beta-LiAl (Fd-3m), (110) surface, terminated by LiAl over LiAl; r²SCAN; outward displacement of the outermost Li atoms relative to the slab centre 0.19 angstrom; outward displacement of the outermost Al atoms relative to the slab centre -0.04 angstrom
InTe (Fm-3m), (111) surface, terminated by half a plane of In over Te; r2SCAN+rVV10; work function Φ 4.1 eV
YAgTeS (R-3m), (0001) surface, terminated by S over Y, from the bulk band edges; HSE; EA 3.7 eV
CdGaSbSe (R3m), (11-20) surface, ending in CdGaSbSe over CdGaSbSe; r2SCAN+rVV10; mean in-plane tensile surface stress 0.4 N/m